Simulation summary

Task: estimate the PBEsol result for TaAu (P4/nmm) (remark: without LO-TO splitting).
Answer: highest optical phonon frequency at Γ 183 cm⁻¹

Task: estimate the LDA result for CaLaN4 (C2) (at the lattice parameters of SrLaN4).
Answer: calculated electronic band gap 0.00 eV